Computed values

According to r2SCAN-D4//ωB97X-D3(BJ), the gas-phase dissociative ionization e⁻ + SbCl2(NHtBu) → SbCl(NHtBu) + Cl⁺ + 2 e⁻ (remark: not checked against measurements) has a 0 K thermochemical limit for the reaction of 16.55 eV.

At the CCSD(T)//ωB97X-D3(BJ) level, the gas-phase dissociative electron attachment e⁻ + AlMe(acac) → AlMe + acac⁻ (acac: acetylacetonato) (remark: not checked against measurements) shows a 0 K thermochemical limit for the reaction of 1.26 eV.

According to B2GP-PLYP-D3(BJ)//ωB97X-D3(BJ), the EI fragmentation Cr(C<sub>6</sub>H<sub>6</sub>)(CO)<sub>3</sub> + e⁻ → [C<sub>6</sub>H<sub>6</sub>]⁺ + Cr(CO)<sub>3</sub> + 2e⁻ (gas phase) (remark: not checked against measurements; the double hybrid and the other functionals disagree; a ground state's spin is unsure) has a 0 K thermochemical limit for the reaction of 13.68 eV.

According to B2GP-PLYP-D3(BJ)//ωB97X-D3(BJ), the gas-phase dissociative electron attachment e⁻ + CoF(iPr-amd) → CoF⁻ + iPr-amd (iPr-amd: N,N'-diisopropylacetamidinato) (remark: not checked against measurements) has a 0 K thermochemical limit for the reaction of 2.84 eV.

At the CCSD(T)//ωB97X-D3(BJ) level, the gas-phase dissociative ionization e⁻ + Te(tBu)Cl → TeCl + tBu⁺ + 2 e⁻ (remark: not checked against measurements) shows a 0 K thermochemical limit for the reaction of 8.94 eV.

At the PBE0-D3(BJ)//ωB97X-D3(BJ) level, the gas-phase dissociative electron attachment e⁻ + NbCl5(SMe2) → NbCl4(SMe2) + Cl⁻ (remark: not checked against measurements) shows a 0 K thermochemical limit for the reaction of -0.67 eV.

At the r2SCAN-D4//ωB97X-D3(BJ) level, the gas-phase dissociative electron attachment e⁻ + Ti(NCO)(NMe2)3 → Ti(NMe2)3 + NCO⁻ (remark: not checked against measurements) shows a 0 K thermochemical limit for the reaction of 1.67 eV.

According to r2SCAN-D4//ωB97X-D3(BJ), the gas-phase dissociative ionization e⁻ + SiH(NMe2)3 → SiH(NMe2)2 + NMe2⁺ (rearranged) + 2 e⁻ (remark: not checked against measurements) has a 0 K thermochemical limit for the reaction of 9.73 eV.

At the B2GP-PLYP-D3(BJ)//ωB97X-D3(BJ) level, the gas-phase ion-pair formation e⁻ + Te(NEt2)(OH) → Te(OH)⁻ + NEt2⁺ (rearranged) + e⁻ (remark: not checked against measurements) shows a 0 K thermochemical limit for the reaction of 5.33 eV.

According to r2SCAN-D4//ωB97X-D3(BJ), the gas-phase ion-pair formation e⁻ + NbF5(NHMe2) → NbF5⁻ + HNMe2⁺ + e⁻ (remark: not checked against measurements) has a 0 K thermochemical limit for the reaction of 7.75 eV.

According to B2GP-PLYP-D3(BJ)//ωB97X-D3(BJ), the gas-phase ion-pair formation e⁻ + Mg(OH)(acac) → Mg(OH)⁺ + acac⁻ + e⁻ (acac: acetylacetonato) (remark: not checked against measurements) has a 0 K thermochemical limit for the reaction of 9.91 eV.

According to r2SCAN-D4//ωB97X-D3(BJ), the gas-phase ion-pair formation e⁻ + CrO2H(NMe2) → Cr(O)H(NMe2)⁺ + O⁻ + e⁻ (remark: not checked against measurements; the double hybrid and the other functionals disagree) has a 0 K thermochemical limit for the reaction of 12.26 eV.

According to CCSD(T)//ωB97X-D3(BJ), the gas-phase dissociative ionization e⁻ + InMe2(OAc) → InMe2⁺ + OAc + 2 e⁻ (remark: not checked against measurements) has a 0 K thermochemical limit for the reaction of 10.56 eV.

According to PBE0-D3(BJ)//ωB97X-D3(BJ), the gas-phase electron-impact dissociative ionization e + TaCl<sub>4</sub>(NiPr<sub>2</sub>) → TaCl<sub>3</sub>(NiPr<sub>2</sub>)⁺ + Cl + 2e (remark: not checked against measurements) has a 0 K thermochemical limit for the reaction of 9.82 eV.

At the r2SCAN-D4//ωB97X-D3(BJ) level, the gas-phase dissociative electron attachment e⁻ + S(OtBu)2 → S(OtBu) + OtBu⁻ (remark: not checked against measurements) shows a 0 K thermochemical limit for the reaction of 0.87 eV.

At the CCSD(T)//ωB97X-D3(BJ) level, dissociative electron attachment to gas-phase Fe(O<sub>2</sub>CH)<sub>2</sub> producing Fe(O<sub>2</sub>CH)⁻ and O<sub>2</sub>CH (remark: not checked against measurements) shows a 0 K thermochemical limit for the reaction of 4.17 eV.